Within r²SCAN, the lithium gold fluoride LiAuF$_4$ (P2$_1$/c, no. 14) is found to have an ε$_∞$ (r2SCAN) of 2.51.
the barium gallium niobium oxide Ba$_2$GaNbO$_6$ (Fm$\bar{3}$m, no. 225) was studied in r²SCAN, where its ε$_∞$ (r2SCAN) equals 4.70.
Within r²SCAN, the barium zinc fluoride BaZn$_2$F$_6$ (P6$_3$/mcm, no. 193) is found to have an ε$_∞$ (r2SCAN) of 2.22.
the zinc indium telluride ZnIn$_2$Te$_4$ (Fd$\bar{3}$m, no. 227) was studied in r²SCAN, where its ε$_∞$ (r2SCAN) equals 11.20.
Within r²SCAN, Ag2HgSnS4 (I-4) is found to have an ε$_∞$ (r2SCAN) of 8.42.
Rb$_2$SbBrCl$_4$ (I4mm, no. 107) was studied in r²SCAN, where its ε$_∞$ (r2SCAN) equals 2.98.
the gallium tantalum oxide GaTaO$_4$ (Pc, no. 7) was studied in r²SCAN, where its ε$_∞$ (r2SCAN) equals 4.90.
Cs$_2$P$_4$O$_{11}$ (C2, no. 5) was studied in r²SCAN, where its ε$_∞$ (r2SCAN) equals 2.21.
LiAgTe$_2$F$_{10}$ (C2, no. 5) was studied in r²SCAN, where its ε$_∞$ (r2SCAN) equals 2.38.
Within r²SCAN, the cesium gold sulfide CsAu$_3$S$_2$ (P$\bar{3}$m1, no. 164) is found to have an ε$_∞$ (r2SCAN) of 5.58.
the lead platinum iodide Pb$_2$PtI$_6$ (C2/m, no. 12) was studied in r²SCAN, where its ε$_∞$ (r2SCAN) equals 6.40.
Within r²SCAN, the potassium palladium oxide K$_2$PdO$_2$ (Immm, no. 71) is found to have an ε$_∞$ (r2SCAN) of 4.03.
Within r²SCAN, half-Heusler TiCoSb (F$\bar{4}$3m, no. 216) is found to have an ε$_∞$ (r2SCAN) of 18.44.
Within r²SCAN, ordered Cs$_{0.25}$Li$_{0.75}$Cl (I$\bar{4}$m2, no. 119) is found to have an ε$_∞$ (r2SCAN) of 2.55.
Within r²SCAN, the copper titanium chloride Cu$_2$TiCl$_6$ (R$\bar{3}$, no. 148) is found to have an ε$_∞$ (r2SCAN) of 7.18.
Within r²SCAN, Er3Au3Sb4 (I-43d) is found to have an ε$_∞$ (r2SCAN) of 22.89.